Calculated properties

formula  space group  method  hyperbolic bandwidth [eV]  mean interband ε″ (800–2500 nm)
CaPtAg  Cmcm  r2SCAN meta-GGA  0.00  17
Ca<sub>8</sub>Mg<sub>2</sub>Zn  C2/m  r2SCAN meta-GGA  0.00  28
LaY<sub>2</sub>Ir<sub>2</sub>PtZn<sub>3</sub>  Amm2  r2SCAN meta-GGA  0.00  47
Y<sub>2</sub>Au  Pnma  r2SCAN meta-GGA  0.00  25
Ca<sub>2</sub>Ir<sub>2</sub>GaAl<sub>3</sub>  Cm  r2SCAN meta-GGA  0.00  28
LaRhGe  P2<sub>1</sub>/c  r2SCAN meta-GGA  0.00  38
Sr<sub>2</sub>MgPd<sub>4</sub>Bi<sub>3</sub>  P-4m2  r2SCAN+rVV10  0.00  29
delta′-niobium nitride  -  r2SCAN meta-GGA  0.16  6.9
ZrTa<sub>5</sub>Mo<sub>6</sub>  Immm  r2SCAN meta-GGA  0.00  33
Ba2Au4InGa3  P-4m2  r2SCAN meta-GGA  0.00  33
Ti2CoPt  P4/mmm  r2SCAN meta-GGA  0.00  49
TaNbAu4  Cmmm  r2SCAN meta-GGA  0.00  33
Pt2Te  Cmcm  r2SCAN+rVV10  0.00  46
Sr2PdCuAs4  Amm2  r2SCAN meta-GGA  0.83  20
LaNi<sub>2</sub>Ga<sub>2</sub>  I4/mmm  r2SCAN meta-GGA  0.00  31
YCu<sub>3</sub>Si<sub>2</sub>  C2/m  r2SCAN meta-GGA  0.00  34